DFT results

Crystal; Symmetry; System; Method; Remark; Result
ScInO3; R32; biaxial ε∥ = +1%, (0001) plane; DFT-PBE; doubtful; hole conductivity effective mass (directional harmonic mean) 1.528 m0
NbMo3; P4/mmm; -; LDA (VWN); -; "density of states N(E) averaged over approximately EF ± 0.2 eV 0.501 states/eV per atom; average electron speed at the Fermi level 7.271 10⁵ m/s"
ordered Sn0.25Ge0.75O2; Immm; +2.4% [010] uniaxial strain, lateral dimensions fixed; PBE+D3; -; electron effective mass 0.18 m0
Sr2HfZrO6; Pmm2; -; MACE-MPA-0 (machine-learned potential); -; "Hill-averaged shear modulus GH 60.03 GPa; VRH-averaged elastic modulus E 157.8 GPa"
InGaSe3; R32; -; DFT (LDA); -; frequency of the lowest Γ-point optical mode (negative values denote imaginary frequencies) 46.91 1/cm
ordered HfGe0.5Si0.5O4; I-4; at a pressure of 12 GPa; PBE0@PBE; -; calculated smallest direct gap 7.717 eV
InGaAlP3; P3m1; biaxial ε∥ = +2%, (0001) plane; DFT-PBEsol; -; ε⊥ (normal to the (0001) plane) -1.034 %
Au10CdSn; C2; +1.5% biaxial strain in the (001) plane; DFT-PBEsol; -; "distance from Cd to its farthest first-shell neighbor 2.989 angstrom; ε⊥ (normal to the (001) plane) -1.792 %"